removal of one neutral fluorine atom from RuF(CO)4⁺ in vacuum to leave Ru(CO)4⁺ by ωB97M-V//ωB97X-D3(BJ) (remark: not checked against measurements) => dissociation energy at 0 K 3.27 eV
the gas-phase dissociation CClBr2⁻ → CClBr + Br⁻ by ωB97M-V//ωB97X-D3(BJ) (remark: not checked against measurements) => dissociation energy at 0 K 1.14 eV